According to ωB97M-V//ωB97X-D3(BJ), the complex of ReClF₅ with Al(CH₃)₂F formed when ReF₆ and Al(CH₃)₂Cl exchange ligands in the gas phase (doublet state) (remark: not checked against measurements; strong spin-orbit coupling is left out) has an enthalpy at 298 K relative to the separated reactants of -67.6 kJ/mol. At the PW6B95-D3(BJ)//ωB97X-D3(BJ) level, the reactant complex of the gas-phase ligand exchange SiH(N(CH3)2)3 + Zn(C2H5)2 → Si(CH2CH3)(N(CH3)2)3 + ZnH(C2H5) (S = 0) (remark: not checked against measurements) shows an enthalpy at 298 K relative to the separated reactants of -37.1 kJ/mol. According to ωB97M-V//ωB97X-D3(BJ), the reactant complex of the gas-phase abstraction YCl3 + CH3 → YCl2 + CH3Cl (doublet) (remark: not checked against measurements) has an enthalpy at 298 K relative to the separated reactants of -49.7 kJ/mol. At the PW6B95-D3(BJ)//ωB97X-D3(BJ) level, an intermediate of the gas-phase ligand exchange Ru(MeCp)2 + Al(CH3)3 → Ru(MeCp)(CH3) + Al(MeCp)(CH3)2 (spin singlet, original and newly formed bonds coexisting) (remark: not checked against measurements) shows an enthalpy at 298 K relative to the separated reactants of 119.2 kJ/mol.